Computed values

short-circuited Ag(111)/wurtzite Ga0.67Sc0.33N(0001)/Ag(111) capacitor, 8 cation planes thick, ordered alloy with zigzag chains of the rarer cation, fcc Ag strained to fit the film, abrupt single-domain model / RPBE on r2SCAN+rVV10 geometries (remark: the same calculation in HSE06 missed its lab check) / Φn (P pointing away from the interface) 2.21 eV / electron barrier Φe at the interface with positive bound polarization charge 1.48 eV / hole Schottky barrier height with polarization pointing away from the interface 0.93 eV / p-type SBH (polarization into the interface) 1.66 eV
metal-ferroelectric-metal stack of (001)-oriented P4mm BaTiO3 and Cr(001) electrodes at zero bias, 17 cation planes thick, ending in BaO, bcc Cr strained to fit the film, started as one domain, polarity named as it started / PBEsol with a finer k-mesh on r2SCAN+rVV10 geometries (remark: the same calculation in HSE06 missed its lab check; the film split into two opposed domains, so its polarization and field are only means; carriers spilled into the film in r2SCAN+rVV10, so barriers and fields reflect a pinned band edge, not the interface; rough, as the potential in the film isn't linear) / Φn (P pointing away from the interface) -0.46 eV / electron barrier Φe at the interface with positive bound polarization charge -0.48 eV / hole Schottky barrier height with polarization pointing away from the interface 2.21 eV / p-type SBH (polarization into the interface) 2.23 eV
zero-bias MIM junction of FE Hf0.5Zr0.5O2(001) (Pca2_1) with W(110) on both sides, 8 cation planes thick, ordered alloy, bcc W strained to fit the film, abrupt single-domain model, polarization counted from cubic fluorite, with V in place of all the outermost cations and 1/2 O added for each outermost cation at its top interface, polarized toward the top interface / HSE06 band edges on the r2SCAN+rVV10 line-up (remark: this method missed its lab check; sensitive to spin) / Φn (P pointing away from the interface) 2.05 eV / electron barrier Φe at the interface with positive bound polarization charge 2.96 eV / hole Schottky barrier height with polarization pointing away from the interface 3.74 eV / p-type SBH (polarization into the interface) 2.83 eV
a shorted capacitor of polar (Pca21) Hf0.5Zr0.5O2 (001) between Ta-ended TaN(111) electrodes, 8 cation planes thick, ordered alloy, rock-salt TaN strained to fit the film, abrupt single-domain model, polarization counted from cubic fluorite, with 1/2 F added for each outermost cation at its top interface, polarized toward the top interface / PBEsol with a finer k-mesh on r2SCAN+rVV10 geometries (remark: the same calculation in HSE06 missed its lab check; an electrode reconstructed) / Φn (P pointing away from the interface) 0.81 eV / electron barrier Φe at the interface with positive bound polarization charge 0.71 eV / hole Schottky barrier height with polarization pointing away from the interface 3.24 eV / p-type SBH (polarization into the interface) 3.35 eV